DFT results

Formula & Space group & System & Theory & Net spin moment [μB/atom] \\
\hline
(Fe0.75In0.25)2O3 & #167 & random substitutional alloy & r2SCAN+U & 0.00 \\